Calculations on the (10-11) surface plane of Nb7Ir6 (R-3m) (13.4 Å thin film) with PBEsol yield a DOS near EF (about ±0.2 eV) of 1.025 states/eV per atom.
With rev-vdW-DF2, we obtain for the (110) surface plane of Ir2Ni (Immm) (13.0 Å thin film) a DOS near EF (about ±0.2 eV) of 1.225 states/eV per atom.
Calculations on the (001) surface plane of Ti3Nb2C4 (C2/m) (13.1 Å thin film) with HISS yield a DOS near EF (about ±0.2 eV) of 0.319 states/eV per atom.
With HSE06, we obtain for the (11-20) surface plane of Ta2Nb2CN3 (P-3m1) (4.6 Å thin film) a DOS near EF (about ±0.2 eV) of 0.323 states/eV per atom.